First-principles data

AM05 run on Hf4AlC2Te in No. 187 finished: mean atomic volume = 16.6 Å³/atom
revM06 run on BiGaO3 in Cm, -1% biaxial strain in the (001) plane finished: calculated direct gap E_g,dir = 5.945 eV
WC run on Li2AlF5 in No. 123 (remark: doubtful) finished: directional harmonic mean hole mass ⟨1/m_h*⟩⁻¹ = 2.810 m₀
revPBE0 run on Tl2NaInF6 in No. 87 finished: mean atomic volume = 17.7 Å³/atom
DFT-PBEsol run on Co2NiCu3Sn6 in R-3, at 16 GPa finished: lowest q = 0 optical phonon frequency ν_opt (minus sign if imaginary) = 81.02 cm^-1
DFT-PBEsol run on MoVCu2Ge4 in No. 99 (remark: doubtful) finished: ab-plane electron-phonon resistivity at 300 K = 113.6 micro-ohm cm
optB86b-vdW run on Hf3Co2Cu in No. 123 finished: formation energy = -0.33 eV atom⁻¹
optB88-vdW run on SrMg2InZn in I4mm, on the lattice of SrMg2InSn finished: density of states within about 0.2 eV of the Fermi energy = 0.630 states/eV per atom
DFT-r2SCAN run on PbSi3 in P-6m2 finished: mean atomic volume = 24.4 Å³/atom
SevenNet-0 (machine-learned potential) run on Ca2ZnCd3Ga2Al2 in No. 5, under +0.75% shear between [001] and [010] finished: energy relative to the unstrained structure = 0.045 meV per atom, shear stress = 0.088 GPa
DFT-PBEsol run on PtCu2Al in No. 119 (remark: without LO-TO splitting) finished: highest-frequency Γ mode without LO–TO splitting = 291 cm^-1
DFT-r2SCAN run on Mg2Hf4CN in P-3m1 finished: mean atomic volume = 17.7 Å³/atom
DFT-r2SCAN run on InGa4AlSb6 in No. 156, uniaxially strained by -1.5% along [11-20] (remark: doubtful: the gap is so narrow that the bands may be crossed or inverted) finished: calculated bandgap = 0.09 eV
DFT-r2SCAN run on NiAs-type IrSn, P = 3 GPa finished: lowest q = 0 optical phonon frequency ν_opt (minus sign if imaginary) = 107.5 cm^-1
optB88-vdW run on stannite Cu2ZnSiTe4 in I-42m, at 6 GPa finished: mean atomic volume = 25.5 Å³/atom
PET-OMAD-S (machine-learned potential) run on Al5P4Sb in No. 44, cell parameters taken from Ga5P4Sb (remark: without LO-TO splitting) finished: highest-frequency Γ mode without LO–TO splitting = 443 cm^-1